DFT results

Calculations on the [1-10]-oriented step edge on the (110) face of RuAl (ruthenium aluminide) in Pm-3m, #221 ((2 2 -1) vicinal, 6.0 Å terraces, step height 1 layer, no reconstruction, 2nd-lowest-energy edge termination (PBEsol, midpoint μ), min. CN = 7 at Ru, Al deficit 0.5 atoms/period vs bulk + terraces) with LDA on rescaled PBEsol geometries (remark: the same calculation in r2SCAN+rVV10 missed its lab check) yield a step formation energy per period at chemical potentials midway between the elemental limits of 1725 meV, a formation energy per unit length of step edge (chemical potentials centered between the pure-element bounds) of 411.9 meV/Å, a step formation energy per period in the Ru-rich limit (μ_Ru of pure Ru) of 1411 meV and a step formation energy per period in the Al-rich limit (μ_Al of pure Al) of 2039 meV. With r2SCAN+rVV10 on rescaled PBEsol geometries, we obtain for the step edge parallel to [1-210] (vicinal tilt toward (10-10)) between (10-11) terraces of Ru (ruthenium) in P6_3/mmc, #194 (one-layer step derived from non-reconstructed vicinal (20-21), 8.5 Å terraces capped by a narrowly spaced plane pair, second most energetically favorable edge termination at the PBEsol level, its lowest-coordination site being Ru with 6 nearest neighbors) (remark: this method missed its lab check; run without spin, though a magnetic state lies lower; depends on the convention for the terraces' area, here their perpendicular projection) a step energy per repeat unit along the edge of 817 meV and a formation energy per unit length of step edge of 302.6 meV/Å. Calculations on the step along [011] on the Al-terminated (100) surface of NiAl (nickel monoaluminide) in Pm-3m, #221 (one-layer steps separated by 4.0 Å terraces on vicinal (2 -1 1), unreconstructed and stoichiometric, minimum-energy edge termination in PBEsol with chemical potentials halfway between their limits, edge atom with fewest neighbors is Al with 6) with RPBE on rescaled PBEsol geometries (remark: the same calculation in r2SCAN+rVV10 missed its lab check) yield a step energy per repeat unit along the edge of 391 meV and a formation energy per unit length of step edge of 94.9 meV/Å. Calculations on B-steps, running along a close-packed direction with triangular microfacets, on the (111) surface of NiSi2 (nickel disilicide) (fluorite structure, unreconstructed, terrace ending in a whole Si-Ni-Si layer, one layer high, from the vicinal (221) surface with terraces 11.0 Å wide, third lowest-energy edge termination in PBEsol at midway chemical potentials, whose least coordinated atom is Si with 4 neighbours, with 1 more Si atom per period than the crystal and its terraces would have) with LDA on rescaled PBEsol geometries (remark: the same calculation in r2SCAN+rVV10 missed its lab check) yield a step formation energy per period at chemical potentials midway between the elemental limits of 1019 meV, a formation energy per unit length of step edge (chemical potentials centered between the pure-element bounds) of 268.6 meV/Å, a step formation energy per period in the Ni-rich limit (μ_Ni of pure Ni) of 1364 meV and a step formation energy per period in the Si-rich limit (μ_Si of pure Si) of 674 meV. With DFT (PBEsol), we obtain for the [1-11]-oriented step edge on the (110) face of WSi2 (tungsten disilicide) (C11b structure, unreconstructed, one layer high, from the vicinal (2 1 -1) surface with terraces 5.9 Å wide, third lowest-energy edge termination in PBEsol at midway chemical potentials, whose least coordinated atom is W with 5 neighbours, with 1 fewer Si atom per period than the crystal and its terraces would have) (remark: the same calculation in r2SCAN+rVV10 missed its lab check) a step formation energy per period at chemical potentials midway between the elemental limits of 1955 meV, a formation energy per unit length of step edge (chemical potentials centered between the pure-element bounds) of 432.6 meV/Å, a step formation energy per period in the W-rich limit (μ_W of pure W) of 1619 meV and a step formation energy per period in the Si-rich limit (μ_Si of pure Si) of 2290 meV. With LDA on rescaled PBEsol geometries, we obtain for the A step (close-packed, with a square microfacet) on the (111) surface of CoSi2 (fluorite structure, unreconstructed, terrace ending in a whole Si-Co-Si layer, one layer high, from the vicinal (223) surface with terraces 15.2 Å wide, third lowest-energy edge termination in PBEsol at midway chemical potentials, whose least coordinated atom is Co with 4 neighbours, with 1 fewer Si atom per period than the crystal and its terraces would have) (remark: the same calculation in r2SCAN+rVV10 missed its lab check) a step formation energy per period at chemical potentials midway between the elemental limits of 1645 meV, a formation energy per unit length of step edge (chemical potentials centered between the pure-element bounds) of 440.1 meV/Å, a step formation energy per period in the Co-rich limit (μ_Co of pure Co) of 1183 meV and a step formation energy per period in the Si-rich limit (μ_Si of pure Si) of 2107 meV. With DFT (PBEsol), we obtain for the step along [011] on the (100) surface of TiN in Fm-3m (unreconstructed, one layer high, from the vicinal (9 -1 1) surface with terraces 13.4 Å wide, second lowest-energy edge termination in PBEsol at midway chemical potentials, whose least coordinated atom is Ti with 3 neighbours, with 0.5 fewer N atoms per period than the crystal and its terraces would have) (remark: the same calculation in r2SCAN+rVV10 missed its lab check) a step formation energy per period at chemical potentials midway between the elemental limits of 1346 meV, a formation energy per unit length of step edge (chemical potentials centered between the pure-element bounds) of 451.9 meV/Å, a step formation energy per period in the Ti-rich limit (μ_Ti of pure Ti) of 374 meV and a step formation energy per period in the N-rich limit (μ_N of pure N) of 2317 meV.